DFT results

| crystal | space group | functional | orbital contribution to the Ru magnetic moment with spins oriented along [−0.82 1 0] [μ_B] | orbital contribution to the Ru magnetic moment with spins oriented along [1 0.82 0] [μ_B] |
|---|---|---|---|---|
| BaLaMgRuO6 | I-4, tetragonal | r²SCAN + SOC | -0.013 | -0.012 |